First-principles data

compound & symmetry & case & method & result \\
\hline
Sn5SiC2 & R3m & - & PET-OMat-S (machine-learned potential) & ΔEf 0.60 eV/atom \\
RuWCN & Amm2 & - & r2SCAN & calculated density 12.37 g/cm³; average nearest-neighbor distance ⟨dNN⟩ 2.061 angstrom; cell parameter a 2.875 angstrom; b-axis lattice constant 5.626 angstrom; cell parameter along the c axis 10.32 angstrom; average distance from the Ru site to its 6 nearest neighbors 2.268 angstrom \\
RbCl2 & I4/mmm & - & r2SCAN+D4 & total (electronic + ionic) dielectric constant 8.9 \\
In2GaAlAs3P & Cm & +2% (001) biaxial strain, out-of-plane dimension fixed & HSE06 & calculated lowest direct band-gap energy E_dir 1.051 eV; strain energy per atom 9.570 meV/atom; average in-plane normal stress (+ tensile, − compressive) 2.950 GPa \\